Simulation summary

* chalcopyrite MgGeAs2, H interstitial (H_i), under the most favorable growth conditions for the defect: r2SCAN with HSE06 band edges formation energy with Fermi level at valence band top (charge +1) 0.87 eV, formation energy with Fermi level at valence band top (charge 0) 2.33 eV, formation energy with Fermi level at valence band top (charge -1) 2.94 eV, formation energy with Fermi level at valence band top (charge -2) 4.97 eV
* Ag2GaBS4 (I-4), S on Ga's site: r2SCAN with HSE06 band edges transition level above valence band (+1/0) 0.19 eV, transition level below conduction band (+1/0) 2.62 eV, transition level above valence band (0/-1) 1.02 eV, transition level below conduction band (0/-1) 1.80 eV, transition level above valence band (-1/-2) 1.86 eV, transition level below conduction band (-1/-2) 0.96 eV
* triclinic La2W2O9, O vacancy (VO), 2i Wyckoff site with reduced coordinates (0.18, 0.53, 0.9): r2SCAN with HSE06 band edges (remark: further charges may be stable) unpaired electrons (charge +2) 0.00, unpaired electrons (charge +1) 1, unpaired electrons (charge 0) 0.00
* (101)-oriented SrAg2Si2 surface (I4/mmm), top layer half a plane of Sr, then Ag: DFT (r2SCAN) work function 2.43 eV
* (111)-oriented MgSc2O4 surface (Fd-3m), top layer half a plane of Sc, then Mg: DFT (r2SCAN) surface energy 1.81 J/m2
* Bi2GeO5 (Cmc21), Pb dopant on a Bi site (PbBi): r2SCAN with HSE06 band edges (remark: further charges may be stable) transition level above valence band (+1/-1) 1.17 eV, transition level below conduction band (+1/-1) 2.60 eV
* RuSi4P4 (P1), P vacancy (VP), Wyckoff site 1a, x = 0.16, y = 0.02, z = 0.32: r2SCAN with HSE06 band edges transition level above valence band (+1/0) 1.09 eV, transition level below conduction band (+1/0) 1.15 eV, transition level above valence band (0/-1) 1.28 eV, transition level below conduction band (0/-1) 0.96 eV, transition level above valence band (-1/-2) 1.86 eV, transition level below conduction band (-1/-2) 0.38 eV
* Cs3Al2Sb3 (P21/m), self-trapped electron: r2SCAN+rVV10 (remark: no self-trapped carrier was found) trapping energy 0.00 eV
* CaAl2Si2-type BaMg2As2, Ba vacancy (VBa): r2SCAN+rVV10 with HSE06 band edges (remark: further charges may be stable) unpaired electrons (charge -1) 1, unpaired electrons (charge -2) 0.00
* CsSnSe3 (P-1), N dopant on a Se site (NSe), 2i Wyckoff site with reduced coordinates (0.19, 0.62, 0.61): r2SCAN+rVV10 with HSE06 band edges transition level above valence band (0/-1) 1.51 eV, transition level below conduction band (0/-1) 0.39 eV
* (101)-oriented BaMnBiF surface (P4/nmm), top layer Ba, then MnF: r2SCAN+rVV10 tensile surface stress averaged over directions -0.1 N/m
* ZnSn(Sb1−xAsx)2 (x = 0.375) (I-42d), random solid solution: r2SCAN+rVV10 formation energy -0.13 eV/atom